First-principles data

Cu$_4$La$_2$Zn$_5$ (Fmmm), (010) slab by r²SCAN => surface formation energy 1.13 J m-2